Computed values

- Sc substituting for Al at the coincidence interface of Al3Sc(111) with Si-terminated 3C-SiC(111), SiC strained 4.1% and 4.1% to fit a 4:13 surface-cell match at 13.9°, antisite density one per 1.16 nm²: r2SCAN (remark: this method missed its lab check; an idealized interface, with no sites tried inside the SiC; the conductor would break within itself first) change in work of separation per antisite atom from the Rice–Wang model, antisite on the Al3Sc fracture surface, negative for embrittlement 1.21 eV, change in work of separation normalised per unit area, antisite on the Al3Sc fracture surface 0.17 J m-2
- Cu substituting for Al at the coincidence interface of Al-terminated θ-CuAl2(001) with Ti(0001), one antisite atom per 1.08 nm², matched at 3:15 surface cells, rotated by 15°, Ti strained by 0.1% and -3.6%: r2SCAN (remark: this method missed its lab check; an idealized interface, with no sites tried inside the Ti; the partner has distorted; may not be fully relaxed; the host has moments that may be an artifact; the interface was relaxed in a higher electronic state; the conductor would break within itself first) ΔW_sep (Rice–Wang) per antisite atom, antisite left on the Ti fracture surface, <0 embrittling 0.56 eV, change in the work of separation per area (antisite atom on the Ti fracture surface) 0.08 J/m²